Calculated properties

compound; space group; method; remark; mixing enthalpy with respect to Fmm2 TiTaMo3 and Fmm2 ZrTaMo3 [meV/atom]
orthorhombic ZrTiTa2Mo6; Amm2, orthorhombic; LDA; doubtful: it includes the strain energy of another functional's geometry; 4.314